According to HISS, TiMo2TaSi4 (#25) (uniaxial strain ε = +1.5% along [010]) has a DOS near E_F (about ±0.2 eV) of 0.285 states/eV per atom, an energy relative to the unstrained structure of 2.759 meV atom⁻¹ and a uniaxial stress σ (positive in tension) of 4.312 GPa.
According to HSE06 hybrid DFT, NiMoO3 (R-3) (remark: doubtful: the run may have ended in a false, metastable or unconverged electronic or spin state) has a DOS near E_F (about ±0.2 eV) of 0.217 states/eV per atom, an electron spin polarization in an energy window around E_F of 94.60 % and a largest single-site spin moment (m_max) of 1.651 μ_B.
At the r2SCAN meta-GGA level, FeMn4 (I4/m) (remark: not the ground state; doubtful) shows a DOS near E_F (about ±0.2 eV) of 1.442 states/eV per atom, a Hill shear modulus of 143.6 GPa, a VRH Young's modulus of 373.3 GPa, an elastic modulus C11 of 468.3 GPa, an elastic modulus C12 of 210.7 GPa and an elastic modulus C13 of 253.3 GPa.
At the HSE06 hybrid DFT level, ZrIr2Li (#123) (constrained to the ZrIr2Zn lattice) shows a DOS near E_F (about ±0.2 eV) of 0.455 states/eV per atom.
At the WC level, ZrAgIn2 (#123) shows a DOS near E_F (about ±0.2 eV) of 0.395 states/eV per atom and a ⟨v_F⟩ of 5.695 10⁵ m/s.
According to DFT (PBEsol), Zr2Pt3In2 (R-3m) has a DOS near E_F (about ±0.2 eV) of 0.589 states/eV per atom, an elastic modulus C11 of 172.0 GPa, an elastic modulus C12 of 154.4 GPa, an elastic modulus C13 of 95.59 GPa, an elastic modulus C33 of 157.9 GPa and an elastic modulus C44 of 16.31 GPa.
At the SCAN level, NbRuPt2 (#123) shows a DOS near E_F (about ±0.2 eV) of 0.553 states/eV per atom and a ⟨v_F⟩ of 4.380 10⁵ m/s.
According to DFT (PBEsol), rock-salt TiN (Fm-3m) (+1.5% biaxial strain in the (001) plane, other dimensions held) has a DOS near E_F (about ±0.2 eV) of 0.417 states/eV per atom, a ⟨v_F⟩ of 7.094 10⁵ m/s, a ħω_p (directional average) of 7.713 eV, an in-plane Drude plasma frequency of 7.661 eV, an unscreened plasma frequency along c of 7.816 eV and a product of resistivity and electron mean free path, averaged over directions of 6.079 10⁻¹⁶ Ω m². Experimentally, unstrained TiN (Fm-3m) has a plasma energy of 7 eV.
According to r2SCAN meta-GGA, Sr2PdAuN (#123) (constrained to the Sr2PdCuN lattice) has a DOS near E_F (about ±0.2 eV) of 0.289 states/eV per atom, a ħω_p (directional average) of 2.770 eV, an in-plane Drude plasma frequency of 2.249 eV, an unscreened plasma frequency along c of 3.593 eV, a product of resistivity and electron mean free path, averaged over directions of 34.51 10⁻¹⁶ Ω m² and a ρλ perpendicular to the c-axis of 53.44 10⁻¹⁶ Ω m².
At the rSCAN level, VMo (#221) shows a DOS near E_F (about ±0.2 eV) of 0.673 states/eV per atom and a ⟨v_F⟩ of 6.711 10⁵ m/s.
At the mBEEF level, ReRh2 (Cmcm) shows a DOS near E_F (about ±0.2 eV) of 0.582 states/eV per atom.
According to rMS-RPBEl, InAl3N2As2 (#156) (constrained to the GaAl3N2As2 lattice) has a DOS near E_F (about ±0.2 eV) of 0.087 states/eV per atom.
At the r2SCAN+rVV10 level, W6PtAg (#200) shows a DOS near E_F (about ±0.2 eV) of 0.846 states/eV per atom.
According to BEEF-vdW, KDyTe2 (#166) has a DOS near E_F (about ±0.2 eV) of 1.754 states/eV per atom, a ⟨v_F⟩ of 0.735 10⁵ m/s, an electron spin polarization in an energy window around E_F of -85.25 % and a largest single-site spin moment (m_max) of 4.580 μ_B.
At the DFT (PBEsol) level, Mo6IrAl (#123) shows a DOS near E_F (about ±0.2 eV) of 0.803 states/eV per atom, a Hill shear modulus of 86.00 GPa, a VRH Young's modulus of 232.9 GPa, an elastic modulus C11 of 391.0 GPa, an elastic modulus C12 of 163.7 GPa and an elastic modulus C13 of 245.3 GPa.
At the HSE06 hybrid DFT level, LaCoP (#109) (biaxially strained by -1.6% in the (001) plane) shows a DOS near E_F (about ±0.2 eV) of 0.462 states/eV per atom, an energy relative to the unstrained structure of 6.425 meV atom⁻¹ and a mean in-plane stress σ_∥ (positive = tensile) of -2.916 GPa.
According to LAK, HfPt2Ni (#123) has a DOS near E_F (about ±0.2 eV) of 0.158 states/eV per atom and a ⟨v_F⟩ of 3.652 10⁵ m/s.
According to DFT (PBEsol), Co2FeSn (P4/mmm) has a DOS near E_F (about ±0.2 eV) of 0.897 states/eV per atom, a ⟨v_F⟩ of 2.469 10⁵ m/s, an electron spin polarization in an energy window around E_F of -55.41 %, a Hill shear modulus of 64.25 GPa, a VRH Young's modulus of 171.5 GPa and an elastic modulus C11 of 271.2 GPa.
At the DFT-LDA level, CaAgMgSi2 (#119) shows a DOS near E_F (about ±0.2 eV) of 0.189 states/eV per atom.
According to SCAN, LuCo2Ge2 (#139) (uniaxial strain ε = +1.5% along [001]) has a DOS near E_F (about ±0.2 eV) of 0.383 states/eV per atom.
At the HSE06 hybrid DFT level, WPt5 (#189) (4.5 GPa) shows a DOS near E_F (about ±0.2 eV) of 0.787 states/eV per atom.
According to DFT (PBEsol), LaYAg2 (Fm-3m) has a DOS near E_F (about ±0.2 eV) of 0.877 states/eV per atom, a ⟨v_F⟩ of 3.293 10⁵ m/s, a Hill shear modulus of 20.32 GPa, a VRH Young's modulus of 55.22 GPa, an elastic modulus C11 of 84.88 GPa and an elastic modulus C12 of 55.51 GPa.
At the DFT-LDA level, RuIr3 (#47) shows a DOS near E_F (about ±0.2 eV) of 0.887 states/eV per atom and a ⟨v_F⟩ of 5.889 10⁵ m/s.
According to DFT (PBEsol), WB2 (#166) has a DOS near E_F (about ±0.2 eV) of 0.297 states/eV per atom.